DFT results

According to r2SCAN+rVV10, PaZrI4 (Cm) has a m*_e (∥ layers) of 5.8 m0, an n-type DOS effective mass of 8.2 m0, an effective density of states in the conduction band at room temperature of 5.9e+20 per cm³, an energy offset of the next same-spin conduction band of 0.14 eV, a m_h of 2.6 m0 and an in-plane effective mass of holes of 2.7 m0.
At the r2SCAN+rVV10 level, HgCdAsBr (Pmma) shows a m*_e (∥ layers) of 0.16 m0, an n-type DOS effective mass of 0.19 m0, an effective density of states in the conduction band at room temperature of 2.1e+18 per cm³, a gap to the next-higher conduction band of 0.83 eV, a m_h of 0.51 m0 and an in-plane effective mass of holes of 0.35 m0.